Calculated properties

With PBEsol at r²SCAN's lattice, we obtain for Ge on Zr's site next to Si on Zr's site in monoclinic ZrO2 [P21/c] (charge +1, C1 symmetry, local vibrational mode: the 3rd highest of 3) (remark: its lab check passed, but had no case like this; may lie within the host's longitudinal optical band) a mode frequency (harmonic) of 789 cm-1.
Calculations on helium in an interstitial position in Ta2N [P-31m, No. 162] (another low site, He next to 4 Ta and 3 N, 1.44 Å from the nearest ideal Ta site) with r2SCAN yield a He Bader charge of -0.14 e and a helium atomic volume V from Bader partitioning of 3.9 Å^3.
With HSE06, we obtain for the titanium–zirconium complex (Ti_Hf–Zr_Hf) in HfO2 [Pca2_1, No. 29] (charge -2, spin 1, about C1 symmetry, nucleus: Zr with 7 O at 2.03 to 2.35 Å, part of the defect, 3.67 Å from the atom with the most spin) (remark: not checked against measurements; the electron may be partly the host's own) a ⁹¹Zr quadrupole coupling constant CQ of 18.4 MHz and a quadrupole asymmetry parameter of 0.85.
With r²SCAN+rVV10, we obtain for a surface Ta atom (bonded to H and 10 Ta; level with the adsorbate-free surface's top heavy atom; one of 2 alike) beside reacted SiH2Cl2 (split into SiH (on Ta), H (on Ta) and 2 × Cl (on Ta)) on bare Ta(110) (coverage 0.81 per nm²) (remark: other products may be lower) a Ta–H bond length of 2.03 Å, a smallest bond length d(Ta–Ta) of 2.76 Å and a longest Ta-Ta bond distance of 3.33 Å.
Calculations on La on Zr's site next to a vacancy of O in HfZrO4 [Pc] (polar orthorhombic phase, Hf and Zr in alternate (001) planes, charge -3, on the O site with 2 Zr at 2.04 to 2.16 Å and 1 Hf at 2.13 Å) with r2SCAN (remark: such values missed their lab check, which had only other elements) yield an initial-state Zr 3d core-level shift ΔEB with respect to the perfect crystal for the atom at 2.7 Å from the defect centre of -1.51 eV and an initial-state Zr 3d core-level shift ΔEB with respect to the perfect crystal for the atom at 4.0 Å from the defect centre of -0.75 eV.
With r²SCAN+rVV10, we obtain for Bi_6 cluster on the clean GaAs(110) surface (unreacted with the surface) (remark: this method missed its lab check) a heaped or upright form energy, taken relative to the flat-lying form of -0.35 eV.
Calculations on an O atom (bonded to 4 In; to 3 In without the defect; 3.10 Å from the defect) at an O vacancy (charge 0; the missing O was bonded to 2 In and 1 Ga; nearest metals Ga at 1.6 Å, In at 2.0 Å, In at 2.3 Å, In at 3.6 Å and In at 3.7 Å) in a-InGaO (In:Ga = 1:1) with LAK on r²SCAN geometries (remark: such values missed their lab check; a learned potential made the glass) yield a ¹⁷O NMR quadrupolar coupling parameter C_Q of 3.35 MHz.
With PW6B95-D3(BJ)//ωB97X-D3(BJ), we obtain for gas-phase SiH4 activation by Ir(CH2CHCH2)(CO)3 through oxidative addition to yield IrH(CH2CHCH2)(SiH3)(CO)3 (remark: the same calculation in ωB97M-V missed its lab check on transition metals' reaction enthalpies) a ΔHr(T = 298 K) of -29.9 kJ/mol.
Calculations on the cleavage of the Ge–O bond by HF in water for the Ge(OH)3-OSiH3 cluster model of oxidized SiGe (2 further explicit waters, etchant at 1 mol/L, associative path) with ωB97M-V/SMD//B3LYP-D4 (remark: this method missed its lab check) yield a ΔG‡ component at 25 °C from the electronic energy in vacuum of -61.6 kJ/mol, a continuum solvation component of the Gibbs free energy barrier at 25 °C of 37.2 kJ/mol, a contribution of the zero-point energy change to the free energy of activation at 25 °C of 4.9 kJ/mol, a ΔH_therm contribution to ΔG‡(25 °C) of -3.5 kJ/mol and an entropic contribution (−TΔS‡) to the Gibbs free energy of activation at 25 °C of 59.0 kJ/mol.
Calculations on the gas-phase protolysis AlH2(C2H5) + H2 → AlH3 + C2H6 with ωB97M-V//ωB97X-D3(BJ) yield a ΔHr(T = 298 K) of -21.9 kJ/mol, a Gibbs free energy of the products relative to the reactants at 100 °C and 1 bar of -22.2 kJ/mol, a Gibbs free energy of the products relative to the reactants at 200 °C and 1 bar of -21.9 kJ/mol, a Gibbs free energy of the products relative to the reactants at 300 °C and 1 bar of -21.3 kJ/mol and a Gibbs free energy of the products relative to the reactants at 400 °C and 1 bar of -20.4 kJ/mol.
Calculations on an O atom (neighbours In at 2.04 Å (which has 5 O), In at 2.12 Å (5 O), In at 2.27 Å (6 O), Zn at 2.35 Å (5 O); 2.58 Å from the defect) at an O vacancy (charge +2; the missing O was bonded to 3 In and 1 Zn; nearest metals Zn at 2.1 Å, In at 2.4 Å, In at 2.5 Å, In at 2.6 Å and In at 3.1 Å) in a-InZnO (In:Zn = 5:1) with r²SCAN ΔSCF (remark: not checked against measurements; a learned potential made the glass; without the cell's charged background, about 0.2 eV higher per unit of positive charge) yield an EB(O 1s) − ⟨EB(O 1s, defect-free film)⟩ of 0.08 eV.
Calculations on an N atom (in CH6AlN2; bonded to H, N and Al; accepting 2 H bonds from N, donating an H bond to N) of the adsorbed product of the step N-AlMe2* + N2H4 → N-AlMe(NHNH2)* + CH4 (earlier: AlMe3 monomer binds at N-H and loses Me as CH4) on AlN(10-10) surface with every topmost Al capped by one NH2 and every topmost N by one H (coverage 1.08 per nm²) with PBEsol ΔSCF on r²SCAN+rVV10 geometries (remark: its lab check passed, but had no case like this; the product may have lower forms) yield a N 1s core-level binding energy (CLBE, from the surface's pre-adsorption vacuum level, aligned to one measured peak) of 402.39 eV and a N 1s relative binding energy (substrate line set to zero) of 1.45 eV.
With r2SCAN, we obtain for the carbon–hydrogen complex (C_As–H_i) in cubic AlAs (charge 0) a mean Bader charge on 3 Al atoms at 2.2 Å from the defect centre of 2.07 e, a Bader charge of one Al atom 2.7 Å from the defect center of 1.92 e, a mean Bader charge on 7 As atoms at 3.9 Å from the defect centre of -1.98 e and a mean Bader charge on 3 As atoms at 4.2 Å from the defect centre of -1.99 e.
Calculations on a C atom (in C9H21O3Ti; bonded to H, O and 2 C; one of 3 alike) of the adsorbed product of the step N-H* + Ti(OiPr)4 → N-Ti(OiPr)3* + iPrOH on NH2/NH-terminated β-Si3N4(0001) with 6.0 NH2 nm⁻² and 6.0 NH nm⁻² (coverage 0.67 per nm²) with r²SCAN ΔSCF on r²SCAN+rVV10 geometries (remark: not checked against measurements; the product may have lower forms) yield a core-level C 1s binding-energy shift (relative to C bonded to H, O and 2 C in gaseous Ti(OiPr)4) of -0.96 eV and an initial-state part of the C 1s shift (relative to C bonded to H, O and 2 C in gaseous Ti(OiPr)4) of -0.13 eV.
Calculations on interstitial Cl in TaSi2 [P6222] (another low site, Cl next to 5 Si and 2 Ta, host Si displaced off the lattice sites, 0.87 Å from the nearest ideal Si site) with PBEsol on rescaled r²SCAN geometries (remark: not checked against measurements) yield an energy relative to r2SCAN's most stable site (Cl next to 6 Si and 2 Ta, host Si displaced off the lattice sites), without zero-point energy of 0.01 eV.
Calculations on the lithium–lithium complex (Li_Ga–Li_i) in β-Ga2O3 [C2/m, No. 12] (charge -1, on the Ga site with 6 O at 1.94 to 2.08 Å, atom: Li with 6 O at 1.83 to 2.37 Å and 1 Li at 2.16 Å, part of the defect) with r2SCAN yield a ground-state Bader charge of Li of 0.86 e.
Calculations on a gain peak (mostly the C-H stretch of CH3 bonded to N; the 3rd highest in wavenumber of 3 such) in the infrared difference spectrum (after less before, reacting groups only, field normal to the surface, 20 cm-1 line width) of the step Ti(NMe2)4 → Ti(NMe2)3* + NMe2* on Ru(0001), with a quarter layer of O in hcp hollows (2×2) (1.0 nm² cell) with r²SCAN+rVV10 (remark: not checked against measurements; the product may have lower forms) yield a per-cell gain in infrared absorption intensity, given as that of one equally tall line of 40 km/mol.
With r2SCAN, we obtain for O on N's site with added H near the interface of Al2O3 on Al0.25Ga0.75N(0001) (3.6 Å into the Al0.25Ga0.75N from interface 1, the Ga face, (0001), of Al0.25Ga0.75N against Al2O3) (remark: one site in one model; not checked against measurements) a H binding energy Eb (free-atom reference, EF at the Al0.25Ga0.75N VBM, positive = bound) of 2.30 eV, a binding energy relative to an isolated H atom with the Fermi level at midgap of Al0.25Ga0.75N (positive = bound) of 0.85 eV and a H binding energy relative to the gas-phase atom (positive when bound, electron chemical potential at the Al0.25Ga0.75N CBM) of 1.84 eV.
With r²SCAN+rVV10, we obtain for an isolated Ag atom on a WSe2 monolayer under 3% in-plane biaxial tensile strain an adatom–Se bond length (shortest) at the lowest-barrier diffusion transition state of 2.79 Å, a hTS of the easiest hop (zero at the clean surface's outermost atom) of 2.19 Å, a Bader charge in the transition state (TS) of the easiest hop of 0.11 e and a magnitude of the adatom's Hirshfeld magnetic moment (spin only) at the easiest hop's transition state of 0.58 μ_B.
With r2SCAN, we obtain for an O atom (bonded to 2 In, 1 Ga and 1 Zn; 3.59 Å from the defect) at an O vacancy (charge +2; the missing O was bonded to 1 In and 2 Ga; nearest metals In at 1.9 Å, Ga at 2.5 Å, Ga at 2.6 Å, Ga at 3.0 Å and Ga at 3.3 Å) in In-Ga-Zn oxide (amorphous, 2:3:1 metal atomic ratio) (remark: not checked against measurements; a learned potential made the glass; without the cell's charged background, about 0.2 eV higher per unit of positive charge; with the core hole its sign may differ) an initial-state chemical shift of the O 1s binding energy from its mean in the defect-free film of 0.13 eV and an O 1s binding energy shift in the initial-state approximation, relative to the same atom without the defect of 0.29 eV.
Calculations on the band of the C-C stretch of CH3 bonded to C (mixed with the rock of CH3 bonded to C; the higher in wavenumber of 2 such; 2 modes per cell) at the reacting site after the step O-SiMe3* + [AlMe2(OiPr)]2 → O-Al2Me3(OiPr)2* + SiMe4 (earlier: SiMe3(NMe2) binds at O-H and loses NMe2 as HNMe2) on α-cristobalite SiO2(101) slab bearing 4.9 single silanols (≡Si-OH) per square nanometer of surface (1.6 nm² cell) with r²SCAN+rVV10 (remark: the product may have lower forms) yield a d_avg of the bonds involved in the stretching mode of 1.514 Å, a longitudinal interatomic force constant (Cartesian IFC) of the bond of 19.0 eV/Å² and a fraction of the band's vibrational character from the assigned motion of 54 %.
With HSE06, we obtain for the lithium–sulfur complex (Li_Ga–S_N) in wurtzite GaN (charge 0, spin 1/2, about Cs symmetry, nucleus: S with 3 Ga at 2.23 to 2.25 Å and 1 Li at 2.25 Å, part of the defect, 3.19 Å from the atom with the most spin) a ³³S quadrupolar coupling constant CQ of 7.89 MHz, a quadrupole asymmetry parameter of 0.24, a local spin population from Voronoi analysis of 0.029 electrons, a s-orbital spin population in the atom's PAW sphere of 0.003 electrons and a PAW-sphere p spin population of the atom of 0.021 electrons.
Calculations on the gas-phase dissociation TiCl2(NEtMe) → TiCl(NEtMe) + Cl with CCSD(T)//ωB97X-D3(BJ) (remark: not checked against measurements) yield a bond cleavage energy at 0 K of 5.00 eV.
Calculations on an O atom (bonded to 1 In, 2 Ga and 1 Zn; to 1 In and 2 Ga without the defect; 2.95 Å from the defect) at an O vacancy with one H 4.2 Å away (charge -1; as H on metal; the missing O was bonded to 2 In and 1 Zn; the metals nearest to the vacant site are In at 1.6 Å, In at 1.8 Å, Zn at 2.2 Å, Zn at 2.6 Å and In at 3.4 Å) in amorphous InGaZnO4 of low density (5.24 g/cm³) with r2SCAN (remark: such values missed their lab check; a learned potential made the glass; metals trap two of the electrons, and in HSE06 such forms are almost never as stable as charge +1) yield a ¹⁷O NMR quadrupolar coupling parameter C_Q of -3.34 MHz and a η (EFG) of 0.58.